According to GGA-PBE, WCu (space group Pm-3m) has an E_form of 0.62 eV per atom.

According to MACE-MPA-0 (machine-learned potential), BaCa2Sb2 (space group Cmc21) has a polycrystalline shear modulus in the Voigt-Reuss-Hill approximation of 17.87 GPa and an aggregate Young's modulus Y (VRH) of 45.04 GPa.